* SmScO3 (Pnma): hybrid DFT (HSE06) largest spin moment on one atom 4.881 μB
* HfWTi2O8 (Cmmm): DFT (r2SCAN) density of states within about 0.4 eV of the Fermi level 0.541 states/eV per atom
* Ag3Cu2 (P4/nmm), (101) surface, 5.6 Å film: AM05 work function 4.34 eV
* ZnSnSCl2 (Cmcm): MS-B86bl (remark: doubtful: it includes the strain energy of another functional's geometry) energy of formation -0.68 eV/atom
* Ag3P11 (Cm): LC-ωPBE calculated widest gap near the Fermi level 5.833 eV, calculated gap between filled and empty levels 5.833 eV
* PdCd, (110) film, about 11 Å thick, with Ag for the outermost Cd: DFT (PBEsol) calculated band gap 0.00 eV
* WCr4Al (F-43m): DFT-LDA density of states within about 0.4 eV of the Fermi level 0.715 states/eV per atom
* Ru2Si (C2/m), (001) surface plane, t_film = 21.7 Å: WC density of states within about 0.2 eV of the Fermi level 0.706 states/eV per atom
* InGa2Al3P6 (C2), (100) surface plane, t_film = 5.9 Å: hybrid DFT (HSE06) ionization energy 6.10 eV
* K2NaZnF6, slab model of the (110) surface, about 9 Å thick, with chlorine in place of the outermost fluorine: hybrid DFT (HSE06) (remark: doubtful) work function 6.05 eV
* FePTe (P21/c): MACE-MPA-0 (machine-learned potential) volume 16.1 Å³/atom
* Ca4GaP (P4/mmm), neutral antisite gallium on the phosphorus sublattice, 24-atom supercell: DFT (PBEsol) density of states within about 0.4 eV of the Fermi level 0.658 states/eV per atom